With DFT (r2SCAN), we obtain for a free-standing [0001] NW (diameter 0.48 nm) of vanadium disilicide (P6222) (9-atom V3Si6 repeat unit) (remark: partly reconstructed from the ideal cut; magnetic here, unlike the bulk, perhaps spuriously; functionals differ widely on its moments; a lower magnetic state may have been missed) a largest atomic moment, m_max of 1.91 μ_B, a lowest signed atom-resolved magnetic moment (positive along the largest moment) of -0.93 μ_B and a signed sum of atomic magnetic moments in the 9-atom cell of 0.16 μ_B. With DFT-PBEsol, we obtain for a cell of 16 MgO formula units in the NaCl structure with 2 Be substituting for Mg (one quasi-random cell, (111) film at -1% biaxial strain, space group P1, pseudocubic axes a ≤ b ≤ c, single domain at 0 K and fixed strain) (remark: the same calculation in r2SCAN+rVV10 missed its lab check; r2SCAN+rVV10 misses the rise in permittivity seen in real (Be,Mg)O films) a lowest principal static dielectric constant of 9.50, an intermediate principal component of the diagonalized static dielectric tensor of 10.4 and a largest eigenvalue of the static dielectric tensor of 10.7. With rev-vdW-DF2, we obtain for the elementary step MoO(NH)Cl4* → MoOCl4* + NH* on the Mo/N termination of β-Mo2N(001) (remark: this method puts whole depositions too far uphill) a reaction energy for separately adsorbed reactants and products of -2.27 eV. With RPBE, we obtain for substitutional Ir at the Al site of the Σ5 (310)[001] symmetric tilt grain boundary in CsCl-type IrAl (boundary-plane supercell of 0.85 nm² containing one antisite atom) (remark: not checked against measurements) a solute binding energy at the most stable site relative to a substitutional site in bulk IrAl, negative if bound of -1.47 eV.